Simulation summary

When the (010) surface plane of Ru-Co-Ni compound Ru$_{3}$CoNi$_{2}$ (Cm, #8) (3.9 Å film) is calculated with DFT-PBEsol, the WF is 4.55 eV.